DFT results

formula  symmetry  case  method  remark  formation energy [eV]
Hf2Zr2TaS10  P-3m1, trigonal  neutral S vacancy (site 1 of 5), 45-atom simulation cell, with respect to the elemental phases  SevenNet-0 (machine-learned potential)  doubtful: it includes the strain energy of another functional's geometry  2.54